Compound, Space group, System, Functional, Mean phonon thermal conductivity κph at 300 K and 50 nm grain size from the Boltzmann transport equation with a machine-learned interatomic potential [W/m-K]
rhombohedral HfNb3O6, "R-3, #148", "temperature: 300, grain: 50", "Boltzmann equation in PET-MAD, on a structure that the potential relaxed and DFT didn't", 3.17
rhombohedral Cu3VTeS3, "R3m, #160", "temperature: 300, grain: 50", "Boltzmann equation in PET-MAD, on a structure that the potential relaxed and DFT didn't", 2.27